DFT results

Within GGA-PBEsol, Cs3ScF6 (cesium hexafluoroscandate) (space group Fm-3m, no. 225) is found to have an electron effective mass of 0.46 m_e.